DFT results

MgSe2 in Pnnm by TASK -> computed VBM–CBM gap 2.09 eV
monoclinic Br1 Ca3 I2 P1 in Pm by r2SCAN meta-GGA -> computed VBM–CBM gap 2.51 eV
orthorhombic Au1 V1 in Cmmm by DFT-LDA -> computed VBM–CBM gap 0.00 eV
rhombohedral ordered Ga₀.₅In₀.₅S in R3m by HSE06 hybrid DFT -> computed VBM–CBM gap 0.18 eV
cubic double perovskite strontium aluminum niobate, +1% biaxial strain in (110), no Poisson relaxation by HSE06 hybrid DFT -> computed VBM–CBM gap 4.43 eV
tetragonal Hf1 N1 Ta2 in P4/nmm, at 6 GPa by HSE06 hybrid DFT -> computed VBM–CBM gap 0.00 eV
tetragonal ordered Mg₀.₂Cd₀.₈Se in I4̄m2 by DFT-LDA -> computed VBM–CBM gap 0.70 eV
WMo2 in Fd-3m, on the lattice of WCr2 by HSE06 hybrid DFT -> computed VBM–CBM gap 0.00 eV
rhombohedral ordered TiPtGe₀.₅Si₀.₅ in R3m by GLLB-SC -> computed VBM–CBM gap 1.47 eV
tetragonal Au1 F1 Ra1 Se1 in P4/nmm, cell parameters taken from RaAuSF by HSE12s -> computed VBM–CBM gap 1.26 eV
BaCdGa2Al in I-4m2 by MS2 -> computed VBM–CBM gap 0.00 eV
cubic Ge1 Li1 Rh1 Zr1 in F4̄3m by HSE06 hybrid DFT -> computed VBM–CBM gap 2.10 eV
chalcostibite copper antimony disulfide, at 6 GPa by HSE06 hybrid DFT -> computed VBM–CBM gap 1.52 eV; vs experimental value: CuSbS2 (Pnma) at ambient pressure: band gap 1.5 eV
Na3Cu2AuC6 in C2/m by GW (G0W0@PBE) -> computed VBM–CBM gap 2.05 eV
monoclinic ordered Sn₀.₁Si₀.₃Ge₀.₆ in Cm by HSE12 -> computed VBM–CBM gap 1.07 eV
L21 Co₂FeAl, uniaxial strain ∥ [001]: -2.4% by HSE06 hybrid DFT -> computed VBM–CBM gap 0.00 eV